DFT results

crystal & space group & case & functional & remark & result & measured \\
\hline
LiBa$_2$CuP$_2$ & P$\bar{6}$m2, No. 187 & - & HSE06 hybrid DFT & - & mean atomic volume 24.4 Å^3/atom & - \\
Pb$_3$SrO$_4$ & Cmmm, No. 65 & - & r2SCAN meta-GGA & doubtful: the gap is so narrow that the bands may be inverted & hole eff. mass (directional harmonic avg.) 0.097 mₑ & - \\
FeCoPt & P$\bar{6}$m2, No. 187 & (11$\bar{2}$0) surface plane, 6.1 Å film & SevenNet-l3i5 (machine-learned potential) & - & γ$_{surf}$ 2.53 J/m^2 & - \\
SiC & Amm2 & (010) surface, 12.6 Å film & HISS & doubtful: it includes the strain energy of another functional's geometry & γ$_{surf}$ 2.88 J/m^2 & SiC (phase not stated): mean surface energy = 2.8 J/m² (ceramic) \\
MgSc$_2$InN & P4/mmm, No. 123 & - & HSEsol & - & D(E) averaged from about 0.4 eV below to about 0.4 eV above E$_F$ 0.127 states/eV per atom & - \\
TiFe$_2$Rh & F$\bar{4}$3m, No. 216 & (110) surface plane, 8.3 Å film & SCAN+rVV10 & doubtful & D(E) averaged from about 0.2 eV below to about 0.2 eV above E$_F$ 0.661 states/eV per atom; electron spin polarization in an energy window around E$_F$ -18.86 %; largest local spin magnetic moment μ$_{spin}$ 3.146 μ_B & - \\
LaCu$_2$GeSi & I4mm, No. 107 & neutral Si-site vacancy, 25-atom cell & DFT (PBEsol) & - & D(E) averaged from about 0.4 eV below to about 0.4 eV above E$_F$ 0.353 states/eV per atom & - \\
CdHgTe$_2$ & Pm, No. 6 & Ga-for-Hg substitution (site 1 of 3), 1 in 6 & DFT-LDA & doubtful: it includes the strain energy of another functional's geometry & energy of substitution 0.25 eV & - \\
Hf2Pt2AlSb & Fdd2 & neutral Hf-on-Pt antisite, 24-atom cell & AM05 & - & calculated energy separation between the highest filled and lowest empty states 0.000 eV & - \\
MgZn$_3$Ga$_2$P$_2$N$_8$ & P1, No. 1 & - & PET-OMAD-S+D3(BJ) (machine-learned potential) & - & shear modulus (VRH average) 94.50 GPa; VRH Young's modulus 242.7 GPa; ω$_{max}$(Γ) of the simulation cell 931.3 cm^-1; E$_{mix}$ (ref. Mg$_2$GaPN$_4$ and Zn$_2$GaPN$_4$, both Pmn21) -2.531 meV atom⁻¹; ν$_{VRH}$ 0.284; longitudinal acoustic velocity (polycrystalline average) 7.704 km s⁻¹ & - \\
HfRh$_3$Ge$_2$ & P6$_3$/mmc, No. 194 & (10$\bar{1}$0) surface plane, 7.3 Å film & DFT (PBEsol) & - & calculated band-gap energy 0.00 eV & - \\
WMo & Fd$\bar{3}$m, No. 227 & (111) surface plane, 10.9 Å film & r2SCAN meta-GGA & - & electron work function 4.15 eV & - \\
La$_3$Ni$_7$Cu$_2$ & C2/m, No. 12 & (100) surface plane, 8.2 Å film & DFT (PBEsol) & - & D(E) averaged from about 0.2 eV below to about 0.2 eV above E$_F$ 0.669 states/eV per atom & - \\
NbInS2 & P-6m2 & (11-20) surface, 8.2 Å film & DFT (PBEsol) & - & electron work function 4.08 eV & - \\
ScAgGa & P$\bar{6}$m2, No. 187 & Pd-for-Ag substitution, 8.33% Pd & DFT (PBEsol) & - & D(E) averaged from about 0.4 eV below to about 0.4 eV above E$_F$ 0.616 states/eV per atom & - \\
Nb$_6$FeSn & Pm$\bar{3}$, No. 200 & Ti-for-Nb substitution, 1 in 24 & PET-OMat-S (machine-learned potential) & - & energy of substitution -0.18 eV & - \\
EuRhSi3 & I4mm & neutral Si vacancy (4-fold site), 25-atom cell, from the pure elements & HSE06 hybrid DFT & doubtful: it includes the strain energy of another functional's geometry & defect formation energy 1.85 eV & - \\
karrooite (MgTi2O5) & Cmcm & Ru substituting for Ti, 1 in 12 & r²SCAN+D3(BJ) & - & cell spin magnetic moment 2 μ_B; largest local spin magnetic moment μ$_{spin}$ 1.204 μ_B & - \\
CsRbTe3 & Cc & Sb substituting for Te (5-fold site), 1 in 18 & PET-OMat-S (machine-learned potential) & - & energy of substitution 0.49 eV & - \\
La8Ga2Si & P-1 & neutral La vacancy (next to 1 Ga, 3 La and 2 Si), 33-atom cell, from the pure elements & HSE06 hybrid DFT & doubtful: it includes the strain energy of another functional's geometry & defect formation energy 0.46 eV & - \\
CrRh2 & Cmcm & (010) surface, 6.8 Å film & DFT-LDA & - & electron work function 5.38 eV & - \\
Y$_2$HfZrN$_4$ & P2/m, No. 10 & - & DFT (PBEsol) & - & D(E) averaged from about 0.4 eV below to about 0.4 eV above E$_F$ 0.225 states/eV per atom & - \\
ZnAuAg3 & Cm & - & MACE-MPA-0 (machine-learned potential) & - & bulk elastic modulus 88 GPa & - \\
Nb$_2$Mn$_3$Ge & P6$_3$/mmc, No. 194 & Ta-for-Nb substitution, 1 in 12 & PET-OMat-S (machine-learned potential) & - & energy of substitution 0.00 eV & - \\
Pt$_4$Cu$_3$Sn & I4/mmm, No. 139 & (100) surface plane, 6.0 Å film & r2SCAN meta-GGA & - & calculated band-gap energy 0.00 eV & - \\
Zn$_2$OSe & I$\bar{4}$2d, No. 122 & (110) surface plane, 3.6 Å film & PBEsol+D3(BJ) & - & conduction band minimum below the vacuum level 3.47 eV & - \\
V3Cu2 & I4/mmm & Zn substituting for Cu, 1 in 10 & r²SCAN+rVV10 & - & D(E) averaged from about 0.4 eV below to about 0.4 eV above E$_F$ 0.709 states/eV per atom & - \\
Fe$_2$AlSi & P4/mmm, No. 123 & (110) surface plane, 11.8 Å film & MGGAC & - & D(E) averaged from about 0.2 eV below to about 0.2 eV above E$_F$ 0.335 states/eV per atom; electron spin polarization in an energy window around E$_F$ -22.95 %; largest local spin magnetic moment μ$_{spin}$ 2.458 μ_B & - \\
HfTiMoCo & F-43m & (110) surface, 8.8 Å film & MS-B86bl & - & D(E) averaged from about 0.2 eV below to about 0.2 eV above E$_F$ 1.068 states/eV per atom & - \\
CsK$_2$Br$_3$ & Immm, No. 71 & (010) surface plane, 6.9 Å film & HSE06 hybrid DFT & - & conduction band minimum below the vacuum level 1.20 eV & - \\
ZnIn2S2Se2 & P1 & Cl substituting for S (site 2 of 2), 1 in 10 & r²SCAN+D3(BJ)-ATM & doubtful: it includes the strain energy of another functional's geometry & energy of substitution 0.92 eV & - \\
MgZn$_3$STe$_3$ & Pm, No. 6 & Se-for-Te substitution (next to 2 Mg and 2 Zn), 1 in 12 & r2SCAN meta-GGA & - & cell length a 7.303 Å; cell length b 4.227 Å; length of lattice vector c 7.367 Å; average distance from the impurity site to the 4 nearest atoms 2.517 Å; relative change in volume per atom -1.490 % & - \\